Computed values

Q: What does optB88-vdW//rev-vdW-DF2 give for NH<sub>2</sub>NH adsorbed on a (111) rhodium surface already carrying 1.9 acetylacetonate groups per square nanometer (1.57 nm² cell, acac: acetylacetonate) (remark: the same calculation in rev-vdW-DF2 missed its lab check on clean surfaces)?
A: The energy of formation from NH<sub>3</sub>(g) and H<sub>2</sub>(g) is 0.38 eV.